When a defect pair of an interstitial H atom and a B atom occupying a Si lattice site (H_i–B_Si) in β-silicon nitride (overall spin moment 0 μB when the defect charge is 0, 1 μB when it is -1, metastable arrangement when it is 0) is calculated with DFT (r2SCAN) (remark: a lower electronic state was found; one charge is never the lowest (negative U); from an extrapolated curve; such values missed their lab check), the E(q = -1, Req of q = 0) − E(q = -1, Req of q = -1) is 2.28 eV. We ran DD-r²SCAN on a S atom occupying an O lattice site (SO) in monoclinic zirconium oxide [P21/c, No. 14] (O site surrounded by 3 Zr atoms averaging 2.09 Å away, m_tot(q = +3) = 1 μB, m_tot(q = +2) = 0 μB, q = +2 not in its ground-state configuration) (remark: it has rearranged away from the named sites; one charge is never the lowest (negative U); such values missed their lab check) and found that its E(q = +3, Req of q = +2) − E(q = +3, Req of q = +3) is 1.03 eV, its S (q = +3, from the q = +2 geometry) is 25, its effective vibrational energy ħΩ of the charge +3 state along the +3/+2 configuration coordinate is 35 meV, its E(q = +2, Req of q = +3) − E(q = +2, Req of q = +2) is 1.14 eV, its S (q = +2, from the q = +3 geometry) is 28 and its effective vibrational energy ħΩ of the charge +2 state along the +3/+2 configuration coordinate is 36 meV. When an Ir atom occupying a Hf lattice site (IrHf) in monoclinic hafnium dioxide [P21/c, No. 14] (overall spin moment 1 μB when the defect charge is -4, 0 μB when it is -5, metastable arrangement when it is -5) is calculated with HISS (remark: one charge is never the lowest (negative U); an unsure charge correction; such values missed their lab check), the E(q = -4, Req of q = -5) − E(q = -4, Req of q = -4) is 1.40 eV, the S (q = -4, from the q = -5 geometry) is 55, the effective vibrational energy ħΩ of the charge -4 state along the -4/-5 configuration coordinate is 22 meV, the E(q = -5, Req of q = -4) − E(q = -5, Req of q = -5) is 1.32 eV, the S (q = -5, from the q = -4 geometry) is 51 and the effective vibrational energy ħΩ of the charge -5 state along the -4/-5 configuration coordinate is 22 meV. When a Si monovacancy (VSi) in alpha-quartz silicon dioxide (overall spin moment 0 μB when the defect charge is 0, 1 μB when it is -1, metastable arrangement when it is -1) is calculated with HISS (remark: a lower electronic state was found; one charge is never the lowest (negative U); from an extrapolated curve; such values missed their lab check), the E(q = -1, Req of q = 0) − E(q = -1, Req of q = -1) is 5.02 eV. When a defect pair of an interstitial N atom and substitutional Sb (N_i–Sb_Si) in diamond cubic silicon [Fd-3m, No. 227] (spin-polarized, total moment 1 μB at charge state +1 and 0 μB at charge state 0) is calculated with HISS (remark: such values missed their lab check), the E(q = +1, Req of q = 0) − E(q = +1, Req of q = +1) is 0.47 eV, the S (q = +1, from the q = 0 geometry) is 33, the effective vibrational energy ħΩ of the charge +1 state along the +1/0 configuration coordinate is 14 meV, the E(q = 0, Req of q = +1) − E(q = 0, Req of q = 0) is 0.59 eV, the S (q = 0, from the q = +1 geometry) is 23 and the effective vibrational energy ħΩ of the charge 0 state along the +1/0 configuration coordinate is 26 meV. When an interstitial Ni atom (Ni_i) in hexagonal gallium(III) nitride (spin-polarized, total moment 1 μB at charge state +1 and 0 μB at charge state 0) is calculated with HISS (remark: such values missed their lab check), the E(q = +1, Req of q = 0) − E(q = +1, Req of q = +1) is 0.98 eV, the S (q = +1, from the q = 0 geometry) is 38, the effective vibrational energy ħΩ of the charge +1 state along the +1/0 configuration coordinate is 23 meV, the E(q = 0, Req of q = +1) − E(q = 0, Req of q = 0) is 0.87 eV, the S (q = 0, from the q = +1 geometry) is 30 and the effective vibrational energy ħΩ of the charge 0 state along the +1/0 configuration coordinate is 26 meV. We ran HISS on an interstitial C atom (C_i) in β-gallia [C2/m, No. 12] (spin-polarized, total moment 1 μB at charge state -1 and 0 μB at charge state -2) (remark: such values missed their lab check) and found that its E(q = -1, Req of q = -2) − E(q = -1, Req of q = -1) is 1.31 eV, its S (q = -1, from the q = -2 geometry) is 28, its effective vibrational energy ħΩ of the charge -1 state along the -1/-2 configuration coordinate is 42 meV, its E(q = -2, Req of q = -1) − E(q = -2, Req of q = -2) is 1.43 eV, its S (q = -2, from the q = -1 geometry) is 27 and its effective vibrational energy ħΩ of the charge -2 state along the -1/-2 configuration coordinate is 48 meV. When a Si monovacancy (VSi) in 3C-silicon carbide (spin-polarized, total moment 1 μB at charge state +1 and 0 μB at charge state 0) is calculated with DFT (r2SCAN) (remark: the same atoms are lower as another defect; may be a broken-symmetry spin state; the spin is unsure; one charge would lose its carrier to a band; depends on the cell's size; from an extrapolated curve; such values missed their lab check), the E(q = +1, Req of q = 0) − E(q = +1, Req of q = +1) is 0.12 eV and the S (q = +1, from the q = 0 geometry) is 1.3. We ran DD-r²SCAN on a Sb atom occupying an Al lattice site (SbAl) in alpha-aluminium oxide (spin-polarized, total moment 1 μB at charge state -1 and 0 μB at charge state -2) (remark: such values missed their lab check) and found that its E(q = -1, Req of q = -2) − E(q = -1, Req of q = -1) is 1.65 eV, its S (q = -1, from the q = -2 geometry) is 34, its effective vibrational energy ħΩ of the charge -1 state along the -1/-2 configuration coordinate is 41 meV, its E(q = -2, Req of q = -1) − E(q = -2, Req of q = -2) is 1.58 eV, its S (q = -2, from the q = -1 geometry) is 32 and its effective vibrational energy ħΩ of the charge -2 state along the -1/-2 configuration coordinate is 42 meV. We ran HISS on an interstitial N atom (N_i) in wurtzite zinc(II) oxide [P63mc, No. 186] (spin-polarized, total moment 0 μB at charge state +3 and 1 μB at charge state +2) (remark: the same atoms are lower as another defect; one charge is never the lowest (negative U); such values missed their lab check) and found that its E(q = +3, Req of q = +2) − E(q = +3, Req of q = +3) is 1.61 eV, its S (q = +3, from the q = +2 geometry) is 60, its effective vibrational energy ħΩ of the charge +3 state along the +3/+2 configuration coordinate is 25 meV, its E(q = +2, Req of q = +3) − E(q = +2, Req of q = +2) is 1.68 eV, its S (q = +2, from the q = +3 geometry) is 63 and its effective vibrational energy ħΩ of the charge +2 state along the +3/+2 configuration coordinate is 24 meV. When a Co atom occupying a Ga lattice site (CoGa) in IGZO [P2/m, No. 10] (ordered cation arrangement, net magnetization 3 μB (q = +1), 4 μB (q = 0)) is calculated with DD-r²SCAN (remark: the spin is unsure; from an extrapolated curve; such values missed their lab check), the E(q = +1, Req of q = 0) − E(q = +1, Req of q = +1) is 0.77 eV and the S (q = +1, from the q = 0 geometry) is 17. We ran hybrid DFT (HSE06) on a Ga monovacancy (VGa) in zinc-blende gallium(III) arsenide (spin-polarized, total moment 1 μB at charge state -2 and 0 μB at charge state -3) (remark: from an extrapolated curve; such values missed their lab check) and found that its E(q = -2, Req of q = -3) − E(q = -2, Req of q = -2) is 0.15 eV and its S (q = -2, from the q = -3 geometry) is 13. When a defect pair of a Si monovacancy and a C atom occupying a Si lattice site (VSi–CSi) in zinc-blende SiGe [F-43m, No. 216] (chemically ordered alloy, total spin moment of 1 μ_B in the +1 charge state and 0 μ_B in the 0 charge state) is calculated with DFT (r2SCAN) (remark: the same atoms are lower as another defect; the spin is unsure; may be a broken-symmetry spin state; one charge would lose its carrier to a band; such values missed their lab check), the E(q = +1, Req of q = 0) − E(q = +1, Req of q = +1) is 0.06 eV, the S (q = +1, from the q = 0 geometry) is 7.3, the effective vibrational energy ħΩ of the charge +1 state along the +1/0 configuration coordinate is 8 meV, the E(q = 0, Req of q = +1) − E(q = 0, Req of q = 0) is 0.07 eV, the S (q = 0, from the q = +1 geometry) is 10 and the effective vibrational energy ħΩ of the charge 0 state along the +1/0 configuration coordinate is 7 meV. When a Ga atom occupying a P lattice site (GaP) in ZB indium(III) phosphide (spin-polarized, total moment 3 μB at charge state +1 and 2 μB at charge state 0) is calculated with hybrid DFT (HSE06) (remark: the same atoms are lower as another defect; the spin is unsure; such values missed their lab check), the E(q = +1, Req of q = 0) − E(q = +1, Req of q = +1) is 0.27 eV, the S (q = +1, from the q = 0 geometry) is 19, the effective vibrational energy ħΩ of the charge +1 state along the +1/0 configuration coordinate is 13 meV, the E(q = 0, Req of q = +1) − E(q = 0, Req of q = 0) is 0.31 eV, the S (q = 0, from the q = +1 geometry) is 19 and the effective vibrational energy ħΩ of the charge 0 state along the +1/0 configuration coordinate is 16 meV. When substitutional Hg (HgC) in cubic diamond (carbon) (spin-polarized, total moment 3 μB at charge state +1 and 2 μB at charge state 0) is calculated with DFT (r2SCAN) (remark: the spin is unsure; such values missed their lab check), the E(q = +1, Req of q = 0) − E(q = +1, Req of q = +1) is 0.17 eV, the S (q = +1, from the q = 0 geometry) is 4.5, the effective vibrational energy ħΩ of the charge +1 state along the +1/0 configuration coordinate is 36 meV, the E(q = 0, Req of q = +1) − E(q = 0, Req of q = 0) is 0.12 eV, the S (q = 0, from the q = +1 geometry) is 3.6 and the effective vibrational energy ħΩ of the charge 0 state along the +1/0 configuration coordinate is 34 meV. We ran hybrid DFT (HSE06) on a Cr atom occupying an In lattice site (CrIn) in bixbyite indium sesquioxide [Ia-3, No. 206] (In site surrounded by 6 O atoms averaging 2.18 Å away, m_tot(q = +1) = 2 μB, m_tot(q = 0) = 3 μB, q = +1 not in its ground-state configuration) (remark: such values missed their lab check) and found that its E(q = +1, Req of q = 0) − E(q = +1, Req of q = +1) is 0.86 eV, its S (q = +1, from the q = 0 geometry) is 15, its effective vibrational energy ħΩ of the charge +1 state along the +1/0 configuration coordinate is 52 meV, its E(q = 0, Req of q = +1) − E(q = 0, Req of q = 0) is 0.93 eV, its S (q = 0, from the q = +1 geometry) is 17 and its effective vibrational energy ħΩ of the charge 0 state along the +1/0 configuration coordinate is 49 meV.